{"compound": "cobalt monogermanide (CoGe)", "space_group": "Pm-3m", "method": "WC", "E_form [eV/atom]": -0.1}
{"compound": "indium gallium aluminum nitride (In2GaAlN4)", "space_group": "P3m1", "system": "at 9 gigapascals", "method": "GW (G₀W₀@PBE)", "calculated smallest direct gap [eV]": 1.388}